{"compound": "MgTaRh₂", "space_group": "I4/mmm, tetragonal", "system": "neutral V_Mg center, 32 atoms/cell", "method": "hybrid DFT (HSE06)", "near-Fermi-level density of states (DOS, window half-width ≈ 0.4 eV) [states/eV per atom]": 0.286}
{"compound": "Cr₆AlP", "space_group": "Pm3̄, cubic", "system": "Cu_Cr center, substituted fraction x = 1/24", "method": "r²SCAN+rVV10", "near-Fermi-level density of states (DOS, window half-width ≈ 0.4 eV) [states/eV per atom]": 0.703}